{"compound": "SrAl2Se4", "space_group": "Cccm", "system": "indium incorporated on the aluminum sublattice, 1 in 16", "method": "HSE06", "remark": "doubtful: it includes the strain energy of another functional's geometry", "ΔE_sub [eV]": 1.16}
{"compound": "W4Ni3", "space_group": "P1", "system": "niobium incorporated on the tungsten sublattice (site 2 of 4), 1 in 16", "method": "PBEsol", "ΔE_sub [eV]": -0.22}
{"compound": "PdNb2S6", "space_group": "C2/m", "system": "nitrogen incorporated on the sulfur sublattice (site 1 of 3), 1 in 18", "method": "mBEEF", "remark": "doubtful: it includes the strain energy of another functional's geometry", "ΔE_sub [eV]": 2.05}
{"compound": "Sr3ZrAl2O9", "space_group": "P-3m1", "system": "tin incorporated on the aluminum sublattice, 1 in 4", "method": "r2SCAN+SOC", "ΔE_sub [eV]": 2.07}